DFT results

Q: What does transition-state theory on HSE06-D3(BJ)//r²SCAN+rVV10 give for the etch step (*Si)(*SiH)SiCl2 + HCl(g) → (*SiH)SiCl3 + *SiH (HCl breaking the Si-Si back bond; once the site has reacted with 1 HCl) on H/Si(110) at a coverage of one H on every top-layer Si atom (in-plane cell area of 1.25 nm²) (remark: r2SCAN+rVV10 missed its lab check on barriers)?
A: The log10 of the rate of crossing the barrier in s⁻¹ (from the gas at 1 Torr, per free site, 25 °C) is -23.2, the log10 of the rate of crossing the barrier in s⁻¹ (from the gas at 1 Torr, per free site, 250 °C) is -12.0, the log10 of the rate of crossing the barrier in s⁻¹ (from the gas at 1 Torr, per free site, 600 °C) is -5.9, the log10 of the rate constant of crossing the barrier in s⁻¹ (from the adsorbed state, 25 °C) is -18.1, the log10 of the rate constant of crossing the barrier in s⁻¹ (from the adsorbed state, 250 °C) is -5.3 and the log10 of the rate constant of crossing the barrier in s⁻¹ (from the adsorbed state, 600 °C) is 1.5.

Task: estimate the transition-state theory on HSE06-D3(BJ)//r²SCAN+rVV10 result for the etch step (*O)3Ge(OH) + HCl(g) → (*O)3GeCl + H2O(g) (HCl replacing OH; Ge in place of the reacting Si atom) on hydroxylated (101) face of α-cristobalite (SiO2) bearing 4.9 Q³ silanols per nm² (in-plane cell area of 1.63 nm²) (remark: r2SCAN+rVV10 missed its lab check on barriers).
Answer: log10 of the rate of crossing the barrier in s⁻¹ (from the gas at 1 Torr, per free site, 25 °C) -2.2, log10 of the rate of crossing the barrier in s⁻¹ (from the gas at 1 Torr, per free site, 250 °C) -0.4, log10 of the rate of crossing the barrier in s⁻¹ (from the gas at 1 Torr, per free site, 600 °C) 0.6, log10 of the rate constant of crossing the barrier in s⁻¹ (from the adsorbed state, 25 °C) 1.6, log10 of the rate constant of crossing the barrier in s⁻¹ (from the adsorbed state, 250 °C) 6.1 and log10 of the rate constant of crossing the barrier in s⁻¹ (from the adsorbed state, 600 °C) 8.5